We ran WC on the (11-20) face of In₂SrP₂ (R-3m, No. 166) (4.1 Å film) and found that its electron affinity is 2.38 eV.
When the (010) surface of LaCrSe3 (Pnma) (5.9 Å film) is calculated with r²SCAN, the electron affinity is 4.92 eV.
When the (100) face of Al₂BP₃ (Imm2, No. 44) (5.4 Å film) is calculated with HSE06, the electron affinity is 5.02 eV.
When the (100) surface of TeSe5 (C2) (15.8 Å film) is calculated with rev-vdW-DF2, the electron affinity is 5.29 eV.
When a 2D sheet of MoCu₂Se₄ (P-42m, No. 111) (1 layer) is calculated with r²SCAN+rVV10, the electron affinity is 4.37 eV.
When the (010) surface of AgBi2S3Cl (P21/m) (9.9 Å film) is calculated with PBEsol+D3(BJ), the electron affinity is 4.09 eV.
We ran r²SCAN on the (110) face of CdBeO₂ (I-42d, No. 122) (9.8 Å film) and found that its electron affinity is 3.97 eV.
When the (100) face of TiCs₂Br₅I (I4mm, No. 107) (3.8 Å film) is calculated with HSE06, the electron affinity is 4.04 eV.